Calculated properties

HSE run on Ti₂TaMo₃ [Cmmm], ε_[100] = +1%, uniaxial finished: calculated bandgap = 0.00 eV
r²SCAN run on Ag₂SiS₃ [Cc], ε_[010] = -2%, uniaxial finished: calculated bandgap = 1.82 eV
HSE run on ordered ZnS₀.₂₅Se₀.₇₅ [P3m1] finished: calculated bandgap = 2.55 eV
HISS run on WTaPd₄ [P4/mmm] finished: calculated bandgap = 0.00 eV
r2SCAN+SOC run on ordered CdS₀.₂Te₀.₈ [I-4], strained +1.12% in shear between [001] and [110] finished: calculated bandgap = 0.92 eV
GGA-PBEsol run on 4H-SiC [P63mc], at 7.5 GPa finished: calculated bandgap = 2.13 eV; vs observed: SiC (4H, P63mc) at ambient pressure: band gap 3.3 eV (approximate)
HSE run on MgZn₅Te₆ [P3m1], (10-10)-plane biaxial strain: -1.6% finished: calculated bandgap = 2.29 eV
r2SCAN+rVV10 run on ZrSeTe [C2/m], -1.6% uniaxial strain along [100] finished: calculated bandgap = 0.00 eV
HSE run on HfPtPd2 [P4/mmm] finished: calculated bandgap = 0.00 eV
r²SCAN run on ZrV₃ [Fm-3m] finished: calculated bandgap = 0.00 eV
GW (G₀W₀@HSE06) run on vanadium(V) oxide [P-1], at a pressure of 12 GPa finished: calculated bandgap = 3.07 eV; vs observed: V2O5 (Pmmn) at ambient pressure: band gap 2.3 eV
HISS run on La₃YSc₄Sb₄ [I4mm], strained +1.8% in shear between [001] and [100] finished: calculated bandgap = 0.00 eV
HSE run on YNaSSe [Cmmm] finished: calculated bandgap = 2.61 eV
MS-B86bl run on YPd₂Al [R-3m] finished: calculated bandgap = 0.00 eV
TPSSh run on RbLi2YCl6 [R-3], +3.6% shear strain between [0001] and [1-100] finished: calculated bandgap = 6.36 eV
r²SCAN run on Zr6Ga2Al [P-62m] finished: calculated bandgap = 0.00 eV
rSCAN run on CaLa [P-6m2] finished: calculated bandgap = 0.00 eV
HISS+SOC run on WNbS₂Te₂ [Cm] finished: calculated bandgap = 0.00 eV
LDA run on HfTiO4 [I41md] finished: calculated bandgap = 2.37 eV; vs observed: HfTiO4 (orthorhombic, Pbcn): optical gap 3.42 eV (film, as deposited, indirect allowed transition, XPS Hf:Ti 0.48:0.52, optical absorption)
HSE run on ZrRuAuZn [Pmmm] finished: calculated bandgap = 0.00 eV
SCAN run on ordered Mg₀.₈Zn₀.₂O [I4/m], (100)-plane biaxial strain: +1.5% finished: calculated bandgap = 3.92 eV
r2SCAN+SOC run on Lu₄SiGe₃S₄ [I-42m] finished: calculated bandgap = 0.00 eV
HSE06+D3(BJ) run on Rh3P3I5Cl [P31m] finished: calculated bandgap = 0.56 eV
OFR2 run on MgPt₆Al [P4/mmm] finished: calculated bandgap = 0.00 eV
r2SCAN+SOC run on rubidium hexafluororuthenate(V) [R-3m] finished: calculated bandgap = 2.04 eV
DSH run on GaAl₃P₂Sb₂ [P-4m2], ε_[001] = +1%, uniaxial finished: calculated bandgap = 1.56 eV
LDA run on BaAu₂Ga₂ [I4/mmm], ε_[001] = +2.25%, uniaxial finished: calculated bandgap = 0.00 eV
LC-ωPBE run on lead metasilicate [Pm-3m], -4.5% (001) biaxial strain, out-of-plane dimension fixed finished: calculated bandgap = 8.38 eV
HSE run on Lu₂NSeF [C2/m] finished: calculated bandgap = 2.82 eV
HSE run on ordered NiGe₀.₅Si₀.₅ [Pmn2₁] finished: calculated bandgap = 0.00 eV
DD-RSH-CAM run on LiNaO [P4/nmm] finished: calculated bandgap = 5.12 eV
AM05 run on Cs₂MgH₄ [I4/mmm], ε_[100] = -1.6%, uniaxial finished: calculated bandgap = 2.90 eV